Simulation summary

Al4In2P3Sb3 (P3m1); MACE-MPA-0 (machine-learned potential) (remark: without LO-TO splitting); highest Γ-point phonon frequency: 409 1/cm
Al4LiIr5 (P4/mmm); PET-MAD-S 1.6 (machine-learned potential) (remark: without LO-TO splitting); highest Γ-point phonon frequency: 525 1/cm
Cd2Hg2Se3Te (P-4m2); GGA-PBEsol (remark: without LO-TO splitting); highest Γ-point phonon frequency: 177 1/cm
BaClBr (Pnma); r²SCAN+D3(BJ) (remark: without LO-TO splitting); highest Γ-point phonon frequency: 165 1/cm
CdPt4Ba (F-43m), under biaxial strain of +2% in the (001) plane; GGA-PBEsol (remark: without LO-TO splitting); highest Γ-point phonon frequency: 199 1/cm
vacancy-ordered double perovskite Cs2SnBr6 (Fm-3m); r²SCAN (remark: without LO-TO splitting); highest Γ-point phonon frequency: 207 1/cm; vs lab value: highest zone-centre phonon 222 cm⁻¹ (298 K, nu3 (t1u) mode)
MgCdBe4Te6 (P3m1); r²SCAN (remark: without LO-TO splitting); highest Γ-point phonon frequency: 493 1/cm
AgRh2Y3 (P4/mmm), under biaxial strain of -1.5% in the (001) plane; HSE (remark: without LO-TO splitting); highest Γ-point phonon frequency: 204 1/cm
IrTiGe (P-6m2), uniaxial strain ε = +1.5% along [0001]; HSE (remark: without LO-TO splitting); highest Γ-point phonon frequency: 268 1/cm
CdBe2S2Se (C222); GGA-PBEsol (remark: without LO-TO splitting); highest Γ-point phonon frequency: 580 1/cm
AlB4N3P2 (R3m); PET-OMAD-S (machine-learned potential) (remark: without LO-TO splitting); highest Γ-point phonon frequency: 1100 1/cm
TiCs2F4Cl2 (C2/m), at 1 GPa; HISS (remark: without LO-TO splitting); highest Γ-point phonon frequency: 606 1/cm